Computed values

| formula | system | experiment | method | result |
|---|---|---|---|---|
| monoclinic indium monoselenide | free-standing 2D crystal, 1L nanosheet | - | PET-OMAD-S+D3(BJ) (machine-learned potential) | energy of cleavage 0.74 J/m2 |
| rutile titanium dioxide (110) surface | t_film = 6.6 Å | TiO2 (rutile, P42/mnm): mean surface energy 2.2 J/m² (calorimetry) | Buckingham (force field) | surface energy σ 1.72 J/m2 |